First-principles data

With r2SCAN+rVV10, we obtain for Si on Ga's site in GaAlSb2 (space group P-4m2) (an ordered alloy) a silicon Bader net charge at a total defect charge of +1 of 0.22 e.